DFT results

Compound  Space group  System  expt.  Theory  Remark  Static dielectric constant
LiAlS2  No. 160  -  -  PBEsol  -  8.1
InScAl2N4  No. 111  lattice parameters set to InGaAl2N4 values  -  PBE  -  10.2
Li6O2ClBr  No. 123  -  -  LDA  -  13.5
tetragonal zircon BiVO4  -  -2.4% uniaxial strain parallel to [110]  unstrained BiVO4 (C2/c): static permittivity 68 (ceramic, microwave frequency)  PBE  -  46.7
MgZnTe2  No. 160  -  -  PBEsol  -  9.8
tetragonal perovskite KNbO3  -  under biaxial strain of -1.6% in the (001) plane  unstrained KNbO3 (Amm2): static permittivity 700 (293 K, approximate value)  PBE  doubtful  98.9
half-Heusler TiPtSn  F-43m  +3% biaxial strain in the (001) plane  -  PBEsol  doubtful  26.9
MgZnO2  No. 156  +3% uniaxial strain parallel to [11-20]  -  PBEsol  -  7.8
wurtzite AlN  P63mc  -  static permittivity 8.5 (2H)  PW91  -  8.7
CsO  No. 71  -  -  PBEsol  -  7.7
zinc-blende AlP  F-43m  +1% biaxial strain in the (111) plane  unstrained AlP (F-43m): static permittivity 9.8 (300 K)  PBEsol  -  10.6
GaAl4P4As  No. 160  pressurized to 6 GPa  -  r2SCAN  -  9.7